Simulation summary

Y₂O₂(O₂) (C2/m) by derived from the study of a defect (r2SCAN, against HSE06's band edges), and from the study of self-trapping (r2SCAN, with the carrier's self-interaction removed) → reaction energy for replacement of a hole by a proton -0.43 eV
Dy₂O₃ (P3̄m1), Hᵢ by derived from the study of a defect (r2SCAN, against HSE06's band edges), and from the study of self-trapping (r2SCAN, with the carrier's self-interaction removed) → reaction energy for replacement of a hole by a proton -0.97 eV
Cs₂LiVO₄ (Cmc2₁), Hᵢ by derived from the study of a defect (r2SCAN, against HSE06's band edges), and from the study of self-trapping (r2SCAN, with the carrier's self-interaction removed) → reaction energy for replacement of a hole by a proton -1.13 eV
MgO, Hᵢ by derived from the study of a defect (r2SCAN, against HSE06's band edges), and from the study of self-trapping (r2SCAN, with the carrier's self-interaction removed) → reaction energy for replacement of a hole by a proton -0.28 eV
ν-DyBO₃ (P1̄) by derived from the study of a defect (r2SCAN, against HSE06's band edges), and from the study of self-trapping (r2SCAN, with the carrier's self-interaction removed) → reaction energy for replacement of a hole by a proton -1.32 eV
RbZn4(BO3)3 (P2/c) by derived from the study of a defect (r2SCAN, against HSE06's band edges), and from the study of self-trapping (r2SCAN, with the carrier's self-interaction removed) → reaction energy for replacement of a hole by a proton -1.07 eV